formula & symmetry & functional & result \\
\hline
orthorhombic CrPW & Pnma & r²SCAN & per-atom electron population of the occupied W(5d) states 5.1; mean energy of the filled tungsten 5d states measured from the Fermi level -3.55 eV; per-atom electron population of the occupied Cr(3d) states 5.4; mean energy of the filled chromium 3d states measured from the Fermi level -2.40 eV; per-atom electron population of the occupied P(3p) states 3.5; mean energy of the filled phosphorus 3p states measured from the Fermi level -6.01 eV \\
tetragonal Au$_{2}$BiHo$_{5}$ & I4/mcm & r²SCAN & small-sphere absorption in water over the 400–700 nm range 22 μm²/μm³; small-sphere absorption in water over the 700–1350 nm range 6.3 μm²/μm³ \\